Q: What does RPBE ΔSCF on r2SCAN+rVV10 geometries give for a surface Mo atom (bonded to O and 10 Mo, and to Cl of the adsorbate; 1.1 Å below the adsorbate-free surface's top heavy atom; one of 2 alike) beside reacted SiHCl3 (split into Cl2HSi (on O) and Cl (on Mo)) on Mo(110), with half a layer of O in threefold hollows (2×1) (coverage 0.89 per nm²) (remark: its lab check passed, but had no case like this; other products may be lower)?
A: The molybdenum 3d5/2 electron binding energy below the Fermi level after calibration against a single experimental peak is 228.06 eV and the ΔE_B(Mo 3d5/2) relative to the substrate line is 0.16 eV.